Relaxed structures from a DFT study of SiHCl2 adsorbed on Co/Si-terminated CoSi(100) precovered with 2.6 acac per nm²

They can include metastable forms and reference structures, such as a clean host or a free molecule. Learned potentials proposed many of the starting structures, and made any amorphous part.

A slab (C20Cl2Co64H29O8Si65), relaxed in rev-vdW-DF2 with the first 64 atoms held:
188
Lattice="12.4992 0 0 0 12.4992 0 0 0 25" pbc="T T F"
Co 0 2.219 6
Co 6.25 2.219 6
Co 3.125 5.344 6
Co 9.374 5.344 6
Co 0 8.469 6
Co 6.25 8.469 6
Co 3.125 11.594 6
Co 9.374 11.594 6
Si 0.983 0 6.055
Si 7.232 0 6.055
Si 4.107 3.125 6.055
Si 10.357 3.125 6.055
Si 0.983 6.25 6.055
Si 7.232 6.25 6.055
Si 4.107 9.374 6.055
Si 10.357 9.374 6.055
Si 4.687 0.58 6.874
Si 10.937 0.58 6.874
Co 2.468 1.562 6.929
Co 8.718 1.562 6.929
Si 1.562 3.704 6.874
Si 7.812 3.704 6.874
Co 5.593 4.687 6.929
Co 11.842 4.687 6.929
Si 4.687 6.829 6.874
Si 10.937 6.829 6.874
Co 2.468 7.812 6.929
Co 8.718 7.812 6.929
Si 1.562 9.954 6.874
Si 7.812 9.954 6.874
Co 5.593 10.937 6.929
Co 11.842 10.937 6.929
Co 4.687 2.468 8.21
Co 10.937 2.468 8.21
Co 1.562 5.593 8.21
Co 7.812 5.593 8.21
Co 4.687 8.718 8.21
Co 10.937 8.718 8.21
Co 1.562 11.842 8.21
Co 7.812 11.842 8.21
Si 0.58 1.562 8.264
Si 6.829 1.562 8.264
Si 3.704 4.687 8.264
Si 9.954 4.687 8.264
Si 0.58 7.812 8.264
Si 6.829 7.812 8.264
Si 3.704 10.937 8.264
Si 9.954 10.937 8.264
Co 5.344 0 9.139
Co 11.594 0 9.139
Si 3.125 0.983 9.084
Si 9.374 0.983 9.084
Co 2.219 3.125 9.139
Co 8.469 3.125 9.139
Si 0 4.107 9.084
Si 6.25 4.107 9.084
Co 5.344 6.25 9.139
Co 11.594 6.25 9.139
Si 3.125 7.232 9.084
Si 9.374 7.232 9.084
Co 2.219 9.374 9.139
Co 8.469 9.374 9.139
Si 0 10.357 9.084
Si 6.25 10.357 9.084
Co 6.261 2.228 10.425
Co 12.496 2.214 10.435
Co 3.148 5.362 10.415
Co 9.381 5.356 10.411
Co 0.019 8.463 10.417
Co 6.263 8.468 10.412
Co 3.144 11.599 10.414
Co 9.395 11.611 10.423
Si 7.232 0.013 10.476
Si 4.107 3.114 10.506
Si 10.348 3.096 10.547
Si 0.987 6.241 10.496
Si 7.232 6.269 10.476
Si 4.098 9.357 10.497
Si 10.36 9.367 10.485
Si 0.987 12.496 10.486
Si 4.694 0.554 11.303
Si 10.955 0.586 11.297
Co 2.484 1.535 11.345
Si 1.601 3.671 11.321
Si 7.815 3.698 11.304
Co 5.589 4.665 11.331
Si 4.715 6.805 11.307
Si 10.94 6.831 11.274
Co 8.732 7.806 11.341
Si 1.579 9.924 11.318
Si 7.832 9.919 11.31
Co 5.59 10.894 11.289
Co 11.855 10.895 11.287
Co 8.736 1.543 11.378
Co 11.859 4.605 11.364
Co 2.489 7.781 11.397
Co 7.828 11.821 12.536
Co 4.733 2.437 12.627
Co 1.63 5.578 12.562
Co 7.84 5.638 12.552
Co 4.715 8.685 12.598
Co 10.979 8.752 12.607
Co 1.595 11.816 12.557
Si 9.929 4.775 12.72
Si 0.632 1.531 12.834
Co 10.956 2.428 12.823
Si 0.599 7.821 12.796
Si 9.974 10.895 12.79
Si 6.859 1.564 12.861
Si 3.745 4.651 12.887
Si 6.859 7.779 12.87
Si 3.709 10.891 12.867
Co 11.63 6.225 13.283
Co 11.605 12.421 13.33
Si 6.309 10.269 13.401
Co 5.394 12.397 13.365
Si 9.432 0.745 13.523
Co 2.274 3.005 13.492
Co 8.487 3.127 13.466
Si 0.159 4.083 13.526
Si 6.361 4.061 13.477
Co 5.437 6.133 13.49
Co 2.159 9.29 13.531
Co 8.484 9.266 13.49
Si 3.221 0.839 13.594
Si 3.344 7.085 13.645
Si 9.53 7.198 13.645
Si 0.06 10.314 13.552
C 11.037 2.863 14.931
O 11.87 4.028 15.043
O 8.949 0.89 15.169
C 9.626 3.208 15.228
C 1.78 8.162 15.222
O 2.938 0.527 15.29
O 9.42 6.738 15.335
O 2.785 7.197 15.255
O 8.613 9.786 15.327
C 8.607 2.237 15.37
O 2.169 3.272 15.412
H 0.289 6.603 15.37
O 0.009 10.524 15.393
H 0.242 1.698 15.586
H 9.451 4.204 15.643
C 2.17 9.535 15.588
H 5.547 12.347 15.644
H 11.188 0.802 15.716
Si 5.856 6.436 15.654
C 11.671 1.786 15.815
C 0.531 7.571 15.845
H 12.155 8.226 15.814
H 6.533 1.986 15.942
H 3.158 9.636 16.048
C 1.154 10.435 16.014
H 7.227 6.098 16.138
C 3.798 0.914 16.251
C 7.463 2.426 16.326
Cl 5.715 8.445 16.411
H 7.286 3.492 16.524
C 9.744 7.16 16.544
C 9.047 9.62 16.495
C 4.888 12.436 16.546
C 2.607 3.071 16.569
H 4.488 11.425 16.714
H 8.9 11.732 16.841
C 3.618 2.09 16.912
H 11.57 2.102 16.873
H 11.028 5.481 16.91
H 0.782 7.352 16.901
H 1.129 12.354 16.944
C 9.625 8.435 17.048
Cl 4.761 5.356 17.118
C 1.287 11.3 17.219
H 7.708 1.926 17.282
H 1.745 4.888 17.314
H 5.516 0.239 17.393
C 10.243 6.054 17.429
C 8.874 10.8 17.422
H 9.413 5.357 17.635
C 1.974 3.877 17.673
H 2.262 11.183 17.707
H 4.224 2.29 17.797
H 1.024 3.386 17.946
H 7.881 10.72 17.899
H 0.491 11.024 17.931
H 9.943 8.537 18.086
H 9.63 10.816 18.218
H 10.622 6.434 18.385
H 2.608 3.924 18.567

A slab (C20Cl2Co64H29O8Si65), relaxed in rev-vdW-DF2 with the first 64 atoms held:
188
Lattice="12.4992 0 0 0 12.4992 0 0 0 25" pbc="T T F"
Co 0 2.219 6
Co 6.25 2.219 6
Co 3.125 5.344 6
Co 9.374 5.344 6
Co 0 8.469 6
Co 6.25 8.469 6
Co 3.125 11.594 6
Co 9.374 11.594 6
Si 0.983 0 6.055
Si 7.232 0 6.055
Si 4.107 3.125 6.055
Si 10.357 3.125 6.055
Si 0.983 6.25 6.055
Si 7.232 6.25 6.055
Si 4.107 9.374 6.055
Si 10.357 9.374 6.055
Si 4.687 0.58 6.874
Si 10.937 0.58 6.874
Co 2.468 1.562 6.929
Co 8.718 1.562 6.929
Si 1.562 3.704 6.874
Si 7.812 3.704 6.874
Co 5.593 4.687 6.929
Co 11.842 4.687 6.929
Si 4.687 6.829 6.874
Si 10.937 6.829 6.874
Co 2.468 7.812 6.929
Co 8.718 7.812 6.929
Si 1.562 9.954 6.874
Si 7.812 9.954 6.874
Co 5.593 10.937 6.929
Co 11.842 10.937 6.929
Co 4.687 2.468 8.21
Co 10.937 2.468 8.21
Co 1.562 5.593 8.21
Co 7.812 5.593 8.21
Co 4.687 8.718 8.21
Co 10.937 8.718 8.21
Co 1.562 11.842 8.21
Co 7.812 11.842 8.21
Si 0.58 1.562 8.264
Si 6.829 1.562 8.264
Si 3.704 4.687 8.264
Si 9.954 4.687 8.264
Si 0.58 7.812 8.264
Si 6.829 7.812 8.264
Si 3.704 10.937 8.264
Si 9.954 10.937 8.264
Co 5.344 0 9.139
Co 11.594 0 9.139
Si 3.125 0.983 9.084
Si 9.374 0.983 9.084
Co 2.219 3.125 9.139
Co 8.469 3.125 9.139
Si 0 4.107 9.084
Si 6.25 4.107 9.084
Co 5.344 6.25 9.139
Co 11.594 6.25 9.139
Si 3.125 7.232 9.084
Si 9.374 7.232 9.084
Co 2.219 9.374 9.139
Co 8.469 9.374 9.139
Si 0 10.357 9.084
Si 6.25 10.357 9.084
Co 0.001 2.227 10.445
Co 6.264 2.229 10.424
Co 3.143 5.345 10.409
Co 9.388 5.354 10.422
Co 0.01 8.459 10.41
Co 6.263 8.469 10.414
Co 3.141 11.593 10.42
Co 9.402 11.613 10.424
Si 7.236 0.016 10.467
Si 4.111 3.114 10.501
Si 0.986 6.223 10.482
Si 7.235 6.266 10.476
Si 4.104 9.371 10.479
Si 10.356 9.376 10.465
Si 0.987 12.487 10.505
Si 10.354 3.11 10.559
Si 4.7 0.547 11.303
Si 10.961 0.586 11.303
Si 1.608 3.669 11.326
Si 7.813 3.703 11.304
Co 5.588 4.679 11.334
Si 4.711 6.815 11.292
Si 10.94 6.818 11.309
Co 2.482 7.792 11.322
Co 8.721 7.802 11.349
Si 1.582 9.921 11.312
Si 7.836 9.917 11.305
Co 5.59 10.896 11.3
Co 11.863 10.899 11.29
Co 2.481 1.524 11.355
Co 8.736 1.547 11.377
Co 11.852 4.652 11.431
Co 7.828 11.82 12.521
Co 4.731 2.431 12.612
Co 1.628 5.585 12.582
Co 7.836 5.646 12.564
Co 4.709 8.71 12.585
Co 10.936 8.74 12.555
Co 1.587 11.749 12.601
Si 9.936 4.795 12.747
Si 0.569 7.845 12.663
Si 0.633 1.509 12.838
Si 6.853 1.569 12.845
Co 10.947 2.406 12.821
Si 9.971 10.903 12.78
Si 3.752 4.617 12.88
Si 6.849 7.782 12.872
Si 3.695 10.852 12.893
Si 3.237 7.096 13.438
Si 6.333 10.261 13.4
Co 5.403 12.377 13.378
Co 11.598 12.407 13.36
Si 9.411 0.736 13.517
Co 2.274 3.006 13.495
Co 8.475 3.145 13.464
Si 0.178 4.047 13.543
Si 6.342 4.087 13.482
Co 5.367 6.167 13.506
Co 11.7 6.284 13.467
Co 8.487 9.274 13.494
Si 3.229 0.834 13.552
Co 2.167 9.153 13.634
Si 12.486 10.279 13.597
Si 9.488 7.192 13.671
C 11.051 2.778 14.91
O 11.89 3.929 15.049
O 8.893 0.892 15.157
C 9.654 3.169 15.212
O 3.051 0.587 15.254
O 9.166 6.724 15.338
O 12.296 6.752 15.252
O 8.804 9.84 15.303
O 0 9.928 15.288
H 5.773 0.049 15.377
C 8.601 2.245 15.366
O 2.166 3.199 15.448
C 1.777 8.222 15.433
C 1.371 9.624 15.447
H 11.23 0.664 15.564
H 0.247 1.629 15.609
H 9.521 4.173 15.617
Si 5.65 6.501 15.67
C 11.661 1.662 15.767
C 0.72 7.281 15.896
H 6.513 2.149 15.95
H 2.684 8.078 16.034
C 3.986 0.968 16.143
H 1.868 11.582 16.185
C 5.128 0.024 16.306
C 7.478 2.501 16.332
Cl 5.709 8.545 16.344
H 6.842 5.97 16.403
C 9.334 9.642 16.428
H 4.782 11.487 16.41
H 7.39 3.577 16.537
C 2.017 10.531 16.451
C 2.642 2.968 16.582
C 9.526 7.1 16.555
H 3.088 10.312 16.551
H 11.473 1.88 16.838
C 3.792 2.116 16.843
H 9.107 11.739 16.839
Cl 4.115 5.753 16.969
C 9.658 8.385 17.024
H 5.791 0.284 17.14
H 10.549 5.293 17.073
H 10.733 11.071 17.144
C 9.65 10.874 17.239
H 7.69 1.976 17.282
C 0.715 7.1 17.392
H 1.533 10.348 17.431
H 1.233 4.33 17.451
H 8.836 5.343 17.549
C 9.758 5.943 17.481
H 4.423 2.346 17.703
H 0.054 6.275 17.679
C 1.908 3.53 17.77
H 1.731 6.94 17.775
H 0.33 8.034 17.84
H 10.003 8.457 18.056
H 1.306 2.716 18.213
H 9.428 10.727 18.306
H 2.601 3.885 18.545
H 10.034 6.275 18.489
